ordered Mg0.5Zn2.5Ga in Immm, orthorhombic / r²SCAN / Re(ε) at 633 nm: -15 / Im(ε) at 633 nm: 30
Ga1 Ir2 Zr1 in I4/mmm, tetragonal / r²SCAN / Re(ε) at 633 nm: 16 / Im(ε) at 633 nm: 15
Ba2MgIr4Si4 in Cmcm / r²SCAN / Re(ε) at 633 nm: 4.6 / Im(ε) at 633 nm: 15
CuMnSe2 in P-4m2 / r²SCAN / Re(ε) at 633 nm: 2.6 / Im(ε) at 633 nm: 0.73